ordered Hg0.25Zn0.75Te (Amm2, orthorhombic), -3% uniaxial deformation along [010], cell otherwise fixed by HSE06@PBE -> theoretical band gap E_g 1.5 eV
ordered Hf0.5Zr0.5Se2 (R-3m, rhombohedral), biaxial ε_∥ = -0.5%, (0001) plane by PBEsol -> total DOS at the Fermi energy 0.354 states/eV per atom, ΔE vs. the undeformed cell 0.865 meV per atom, mean in-plane normal stress in the tension-positive convention -1.225 GPa